Simulation summary

* monoclinic Ca2BiCrO6 in #11: r2SCAN+U ⟨q_Bader⟩(Ca) 1.60 e, ⟨q_Bader⟩(Bi) 2.59 e, ⟨q_Bader⟩(Cr) 1.89 e, ⟨q_Bader⟩(O) -1.28 e
* La2MgNi3Sb4 in P-4m2: r²SCAN ⟨q_Bader⟩(La) 1.52 e, ⟨q_Bader⟩(Mg) 1.57 e, ⟨q_Bader⟩(Ni) -0.42 e, ⟨q_Bader⟩(Sb) -0.83 e
* hexagonal Ca3CuGa3Si2 in #189: r²SCAN ⟨q_Bader⟩(Ca) 1.33 e, ⟨q_Bader⟩(Cu) -0.64 e, ⟨q_Bader⟩(Ga) -0.25 e, ⟨q_Bader⟩(Si) -1.30 e
* CaZn2Sn2 in P21/m: r²SCAN ⟨q_Bader⟩(Ca) 1.43 e, ⟨q_Bader⟩(Zn) -0.15 e, ⟨q_Bader⟩(Sn) -0.56 e
* orthorhombic HfTiAs in #62: r²SCAN ⟨q_Bader⟩(Hf) 1.13 e, ⟨q_Bader⟩(Ti) 0.82 e, ⟨q_Bader⟩(As) -1.95 e
* tetragonal TlF in #129: r2SCAN+rVV10 ⟨q_Bader⟩(Tl) 0.80 e, ⟨q_Bader⟩(F) -0.80 e
* tetragonal La2Pt3AgZn4 in #115: r²SCAN ⟨q_Bader⟩(La) 1.65 e, ⟨q_Bader⟩(Pt) -1.31 e, ⟨q_Bader⟩(Ag) -0.29 e, ⟨q_Bader⟩(Zn) 0.23 e
* monoclinic ZrTi2Ni2Pd2As4 in #6: r²SCAN ⟨q_Bader⟩(Zr) 1.67 e, ⟨q_Bader⟩(Ti) 1.46 e, ⟨q_Bader⟩(Ni) -0.08 e, ⟨q_Bader⟩(Pd) -0.58 e, ⟨q_Bader⟩(As) -0.81 e
* orthorhombic LaPd3Ga in #74: r²SCAN ⟨q_Bader⟩(La) 1.65 e, ⟨q_Bader⟩(Pd) -0.65 e, ⟨q_Bader⟩(Ga) 0.30 e
* orthorhombic Ba2OSe in #31: r2SCAN+rVV10 ⟨q_Bader⟩(Ba) 1.44 e, ⟨q_Bader⟩(O) -1.47 e, ⟨q_Bader⟩(Se) -1.41 e
* hexagonal YRuB in #187: r²SCAN ⟨q_Bader⟩(Y) 1.70 e, ⟨q_Bader⟩(Ru) -1.16 e, ⟨q_Bader⟩(B) -0.54 e
* Ti2MnCo3 in Cmmm: r²SCAN ⟨q_Bader⟩(Ti) 1.34 e, ⟨q_Bader⟩(Mn) 0.37 e, ⟨q_Bader⟩(Co) -1.02 e
* monoclinic Pb2ZrTiO6 in #9: r²SCAN ⟨q_Bader⟩(Pb) 1.40 e, ⟨q_Bader⟩(Zr) 2.65 e, ⟨q_Bader⟩(Ti) 2.31 e, ⟨q_Bader⟩(O) -1.29 e
* monoclinic VB3 in #12: r²SCAN ⟨q_Bader⟩(V) 1.28 e, ⟨q_Bader⟩(B) -0.43 e
* cubic PtO2 in #205: r²SCAN ⟨q_Bader⟩(Pt) 1.72 e, ⟨q_Bader⟩(O) -0.86 e
* hexagonal MnV3S8 in #186: r²SCAN ⟨q_Bader⟩(Mn) 1.33 e, ⟨q_Bader⟩(V) 1.59 e, ⟨q_Bader⟩(S) -0.76 e